DFT results

Task: estimate the DFT-PBEsol result for the (0 1 0) facet of NiTaP (Pnma, orthorhombic) (7.1 Å thick film).
Answer: surface energy 2.48 J m⁻²

Task: estimate the DFT-r2SCAN result for the (0 0 1) facet of InAg8 (I4/mmm, tetragonal) (8.3 Å thick film).
Answer: surface energy 0.98 J m⁻²

Q: What does DFT-HSE06 give for the (11-20) surface of In3GaP2Sb2 (R3m) (6.5 Å film) (remark: doubtful: it includes the strain energy of another functional's geometry)?
A: The surface energy is 0.54 J m⁻².

Q: What does r2SCAN+SOC give for the (0 1 0) facet of Hf3P (Cmcm, orthorhombic) (5.1 Å thick film) (remark: doubtful: it includes the strain energy of another functional's geometry)?
A: The surface energy is 2.02 J m⁻².

Task: estimate the DFT-HSE06 result for the (11-20) surface of Sr2FeAuO6 (R-3) (8.4 Å film) (remark: not the ground state; doubtful: it includes the strain energy of another functional's geometry).
Answer: surface energy 0.98 J m⁻²

Task: estimate the sX-LDA result for the (1 1 0) facet of InGaAs2 (Pmc2_1, orthorhombic) (10.7 Å thick film) (remark: doubtful: it includes the strain energy of another functional's geometry).
Answer: surface energy 0.61 J m⁻²

Task: estimate the DFT-PBEsol result for the (100) surface of In3Al2P2As3 (Imm2) (6.2 Å film).
Answer: surface energy 0.74 J m⁻²

Task: estimate the MACE-MPA-0 (machine-learned potential) result for the (0 1 0) facet of Li3Cs2Br5 (C2/m, monoclinic) (8.7 Å thick film).
Answer: surface energy 0.14 J m⁻²

Q: What does DFT-HSE06 give for the (0 1 0) facet of PbIn2HgCl4 (C2/m, monoclinic) (4.3 Å thick film)?
A: The surface energy is 0.09 J m⁻².

Task: estimate the DFT-HSE06 result for the (11-20) surface of TiTaNb2C3 (R3m) (7.8 Å film) (remark: doubtful: it includes the strain energy of another functional's geometry).
Answer: surface energy 3.53 J m⁻²

Q: What does PET-OMAD-S (machine-learned potential) give for the (11-20) facet of Ag2Sc2C (R-3m, rhombohedral) (9.7 Å thick film)?
A: The surface energy is 1.26 J m⁻².

Task: estimate the DFT-r2SCAN result for the (1 0 0) facet of Sn3CuAu (P-1, triclinic) (7.7 Å thick film) (remark: doubtful: it includes the strain energy of another functional's geometry).
Answer: surface energy 0.48 J m⁻²